## AlN, Ca_Al–Mg_Al complex, charge +1, spin 3/2, about Cs symmetry, nucleus: Al with 4 N at 1.85 to 1.95 Å, 4.08 Å from the atom with the most spin, mean of 2 alike
DD-PBE0 on HSE06 geometries results
remark: a state with opposed spins is lower; the ground state is unsure
²⁷Al quadrupolar coupling constant: 11.1 MHz
integrated spin magnetization in the atom's Voronoi volume: -0.002 electrons

## α-Al2O3 (R-3c), Zr on Al's site next to interstitial H, charge -2, spin 1, about C3 symmetry, nucleus: Al with 1 H at 1.61 Å and 6 O at 1.88 to 2.15 Å, 3.4 Å from the atom with the most spin
r2SCAN on HSE06 geometries results
²⁷Al quadrupolar coupling constant: -1.66 MHz
integrated spin magnetization in the atom's Voronoi volume: -0.003 electrons